{"compound": "Tl2Ba2Pb2Mg3Ge4S16", "space_group": "I-42d", "system": "temperature: 300", "method": "Boltzmann equation in r²SCAN", "mean lattice thermal conductivity at 300 K by the Boltzmann equation in r2SCAN [W/(m K)]": 0.39, "lattice thermal conductivity in its worst direction at 300 K by the Boltzmann equation in r2SCAN [W/(m K)]": 0.33, "ratio of the best direction's lattice thermal conductivity to the worst's at 300 K by the Boltzmann equation in r2SCAN": 1.26, "mean width of the phonons, as a share of their frequency, in r2SCAN at 300 K [%]": 6.3, "share of the lattice thermal conductivity that is tunnelling between modes in r2SCAN at 300 K [%]": 60}
{"compound": "Cs2Cd5SnSe8", "space_group": "C2/c", "system": "temperature: 300", "method": "Boltzmann equation in r²SCAN+rVV10", "mean lattice thermal conductivity at 300 K by the Boltzmann equation in r2SCAN [W/(m K)]": 0.35, "lattice thermal conductivity in its worst direction at 300 K by the Boltzmann equation in r2SCAN [W/(m K)]": 0.26, "ratio of the best direction's lattice thermal conductivity to the worst's at 300 K by the Boltzmann equation in r2SCAN": 1.51, "mean width of the phonons, as a share of their frequency, in r2SCAN with dispersion forces at 300 K [%]": 5.4, "share of the lattice thermal conductivity that is tunnelling between modes in r2SCAN with dispersion forces at 300 K [%]": 52}
{"compound": "Na3HTe", "space_group": "Pm-3m", "system": "temperature: 300", "method": "Boltzmann equation in r²SCAN", "mean lattice thermal conductivity at 300 K by the Boltzmann equation in r2SCAN [W/(m K)]": 1.60, "lattice thermal conductivity in its worst direction at 300 K by the Boltzmann equation in r2SCAN [W/(m K)]": 1.60, "ratio of the best direction's lattice thermal conductivity to the worst's at 300 K by the Boltzmann equation in r2SCAN": 1.00, "mean width of the phonons, as a share of their frequency, at 300 K by the Boltzmann equation in r2SCAN [%]": 4.50, "share of the lattice thermal conductivity that is tunnelling between modes at 300 K by the Boltzmann equation in r2SCAN [%]": 11.00}
{"compound": "trirutile Al2TeO6", "system": "temperature: 300, grain: 20", "method": "Boltzmann equation in r²SCAN", "mean lattice thermal conductivity at 300 K by the Boltzmann equation in r2SCAN [W/(m K)]": 32.61, "lattice thermal conductivity in its worst direction at 300 K by the Boltzmann equation in r2SCAN [W/(m K)]": 31.06, "ratio of the best direction's lattice thermal conductivity to the worst's at 300 K by the Boltzmann equation in r2SCAN": 1.15, "mean width of the phonons, as a share of their frequency, at 300 K by the Boltzmann equation in r2SCAN [%]": 0.61, "share of the lattice thermal conductivity that is tunnelling between modes at 300 K by the Boltzmann equation in r2SCAN [%]": 1.25, "mean lattice thermal conductivity in r2SCAN at 300 K in grains of 20 nm [W/(m K)]": 9}
{"compound": "wurtzite beryllium sulfide", "system": "temperature: 300, grain: 20", "method": "Boltzmann equation in r²SCAN+rVV10", "mean lattice thermal conductivity at 300 K by the Boltzmann equation in r2SCAN [W/(m K)]": 127.88, "lattice thermal conductivity in its worst direction at 300 K by the Boltzmann equation in r2SCAN [W/(m K)]": 123.50, "ratio of the best direction's lattice thermal conductivity to the worst's at 300 K by the Boltzmann equation in r2SCAN": 1.05, "mean width of the phonons, as a share of their frequency, at 300 K by the Boltzmann equation in r2SCAN [%]": 0.30, "share of the lattice thermal conductivity that is tunnelling between modes at 300 K by the Boltzmann equation in r2SCAN [%]": 0.00, "mean lattice thermal conductivity in r2SCAN with dispersion forces at 300 K in grains of 20 nm [W/(m K)]": 19.0}
{"compound": "rhombohedral NaAg3Ni2O6", "space_group": "R-3c, rhombohedral", "system": "temperature: 300", "method": "Boltzmann equation in r²SCAN", "mean lattice thermal conductivity at 300 K by the Boltzmann equation in r2SCAN [W/(m K)]": 14.68, "lattice thermal conductivity in its worst direction at 300 K by the Boltzmann equation in r2SCAN [W/(m K)]": 14.34, "ratio of the best direction's lattice thermal conductivity to the worst's at 300 K by the Boltzmann equation in r2SCAN": 1.07, "mean width of the phonons, as a share of their frequency, at 300 K by the Boltzmann equation in r2SCAN [%]": 0.82, "share of the lattice thermal conductivity that is tunnelling between modes at 300 K by the Boltzmann equation in r2SCAN [%]": 3.14}
{"compound": "rhombohedral BaThP2", "space_group": "R-3m, rhombohedral", "system": "temperature: 300", "method": "Boltzmann equation in r²SCAN", "mean lattice thermal conductivity at 300 K by the Boltzmann equation in r2SCAN [W/(m K)]": 6.98, "lattice thermal conductivity in its worst direction at 300 K by the Boltzmann equation in r2SCAN [W/(m K)]": 5.75, "ratio of the best direction's lattice thermal conductivity to the worst's at 300 K by the Boltzmann equation in r2SCAN": 1.32, "mean width of the phonons, as a share of their frequency, at 300 K by the Boltzmann equation in r2SCAN [%]": 1.95, "share of the lattice thermal conductivity that is tunnelling between modes at 300 K by the Boltzmann equation in r2SCAN [%]": 1.30}
{"compound": "orthorhombic CsInSb4", "space_group": "Pnma, orthorhombic", "system": "temperature: 300", "method": "Boltzmann equation in r²SCAN", "mean lattice thermal conductivity at 300 K by the Boltzmann equation in r2SCAN [W/(m K)]": 1.24, "lattice thermal conductivity in its worst direction at 300 K by the Boltzmann equation in r2SCAN [W/(m K)]": 0.50, "ratio of the best direction's lattice thermal conductivity to the worst's at 300 K by the Boltzmann equation in r2SCAN": 5.23, "mean width of the phonons, as a share of their frequency, at 300 K by the Boltzmann equation in r2SCAN [%]": 1.10, "share of the lattice thermal conductivity that is tunnelling between modes at 300 K by the Boltzmann equation in r2SCAN [%]": 6.48}
{"compound": "monoclinic Pt2SnSiSe2", "space_group": "P21, monoclinic", "system": "temperature: 300", "method": "Boltzmann equation in r²SCAN+rVV10", "mean lattice thermal conductivity at 300 K by the Boltzmann equation in r2SCAN [W/(m K)]": 11.00, "lattice thermal conductivity in its worst direction at 300 K by the Boltzmann equation in r2SCAN [W/(m K)]": 9.01, "ratio of the best direction's lattice thermal conductivity to the worst's at 300 K by the Boltzmann equation in r2SCAN": 1.41, "mean width of the phonons, as a share of their frequency, at 300 K by the Boltzmann equation in r2SCAN [%]": 0.41, "share of the lattice thermal conductivity that is tunnelling between modes at 300 K by the Boltzmann equation in r2SCAN [%]": 0.52}
{"compound": "orthorhombic ZnGa2GeN4", "space_group": "Pmn21, orthorhombic", "system": "temperature: 300", "method": "Boltzmann equation in r²SCAN", "mean lattice thermal conductivity at 300 K by the Boltzmann equation in r2SCAN [W/(m K)]": 91.44, "lattice thermal conductivity in r2SCAN at 300 K in the worst direction [W/(m K)]": 89.1, "ratio of the best direction's lattice thermal conductivity to the worst's at 300 K by the Boltzmann equation in r2SCAN": 1.06, "mean width of the phonons, as a share of their frequency, at 300 K by the Boltzmann equation in r2SCAN [%]": 0.45, "share of the lattice thermal conductivity that is tunnelling between modes at 300 K by the Boltzmann equation in r2SCAN [%]": 0.26}
{"compound": "tetragonal Be3SiAs2Te2", "space_group": "P-4m2, tetragonal", "system": "temperature: 300, grain: 100", "method": "Boltzmann equation in r²SCAN+rVV10", "mean lattice thermal conductivity at 300 K by the Boltzmann equation in r2SCAN [W/(m K)]": 67.07, "lattice thermal conductivity in its worst direction at 300 K by the Boltzmann equation in r2SCAN [W/(m K)]": 42.86, "ratio of the best direction's lattice thermal conductivity to the worst's at 300 K by the Boltzmann equation in r2SCAN": 1.85, "mean width of the phonons, as a share of their frequency, at 300 K by the Boltzmann equation in r2SCAN [%]": 0.21, "share of the lattice thermal conductivity that is tunnelling between modes at 300 K by the Boltzmann equation in r2SCAN [%]": 0.07, "mean lattice thermal conductivity in grains of 100 nm at 300 K by the Boltzmann equation in r2SCAN [W/(m K)]": 21.90}
{"compound": "orthorhombic TlCl3 (thallium(III) chloride)", "space_group": "Fddd, orthorhombic", "system": "temperature: 300", "method": "Boltzmann equation in r²SCAN", "mean lattice thermal conductivity at 300 K by the Boltzmann equation in r2SCAN [W/(m K)]": 0.69, "lattice thermal conductivity in its worst direction at 300 K by the Boltzmann equation in r2SCAN [W/(m K)]": 0.46, "ratio of the best direction's lattice thermal conductivity to the worst's at 300 K by the Boltzmann equation in r2SCAN": 1.88, "mean width of the phonons, as a share of their frequency, in r2SCAN at 300 K [%]": 6.4, "share of the lattice thermal conductivity that is tunnelling between modes in r2SCAN at 300 K [%]": 29}